{"compound": "(101) face of α-cristobalite (SiO2) bearing 4.9 single silanols (≡Si–OH) per square nanometre", "system": "reaction O-SiH(OH)2* + H2O → O-Si(OH)3* + H2 (co-reactant's ligand exchange; following O-H* + SiH(NMe2)3 → O-SiH(NMe2)2* + HNMe2 and then O-SiH(NMe2)2* + H2O → O-SiH(NMe2)(OH)* + HNMe2 and then O-SiH(NMe2)(OH)* + H2O → O-SiH(OH)2* + HNMe2; the grafted Si is bonded to one O of the surface), 1.63 nm² cell", "method": "HSE06-D3(BJ)//r2SCAN+rVV10 with a CCSD(T) cluster correction", "remark": "r2SCAN+rVV10 missed its lab check on barriers; a higher saddle may lie on the way", "activation barrier (from the adsorbed state) [eV]": 2.12, "transition-state energy (relative to the separated reactants) [eV]": 1.39, "reverse barrier (from the adsorbed products) [eV]": 2.36}